Simulation summary

Within HISS+SOC, zeta′-Au$_5$Sn is found to have a computed band gap E$_g$ of 0.0 eV. Experimentally, it has a band gap of 0 eV (a metal, no gap). C$_6$H$_8$N$_{10}$O$_{10}$ (space group P$\bar{1}$) was studied in rMS-RPBEl, where its computed E$_g$ (direct) equals 2.704 eV. Within HSE, KCdCrBr$_6$ (space group P312) is found to have a maximum atom-resolved spin moment of 3.057 Bohr magnetons. Fe$_2$Pt$_2$PdNi (space group P4mm) was studied in GGA-PBEsol, where its mass density equals 14.04 g/cm³, its ⟨d$_{NN}$⟩ equals 2.629 Å, its a-axis lattice constant equals 2.678 Å, its cell length c equals 10.99 Å and its average Fe-site bond length (12 nearest neighbors) equals 2.655 Å. AlAsSSe$_3$ (space group P1) ([010] axis strained uniaxially by -0.8%) was studied in HSE, where its computed band gap E$_g$ equals 2.0 eV. Within PBEsol+D3(BJ), AsSe$_2$ (space group C2/m) (remark: doubtful: the gap is so narrow that the bands may be crossed or inverted) is found to have a computed E$_g$ (direct) of 0.462 eV. Mn$_2$SeTe (space group Cm) was studied in PET-OMat-S (machine-learned potential), where its modulus of rigidity (Hill average) equals 12.02 GPa, its Young's modulus (Voigt–Reuss–Hill average) equals 32.37 GPa, its Hill-averaged Poisson ratio equals 0.346, its v$_L$ (polycrystal) equals 3.358 km/s, its polycrystalline transverse sound velocity equals 1.628 km/s and its Debye characteristic temperature from elastic data equals 177.4 K. Within GGA-PBEsol, Au$_3$Cd$_2$AsO$_6$ (space group C2/m) (with the lattice vectors of Ag$_3$Cd$_2$AsO$_6$) is found to have an electronic DOS in a window of about ±0.4 eV centered on the Fermi energy of 0.188 states/eV per atom.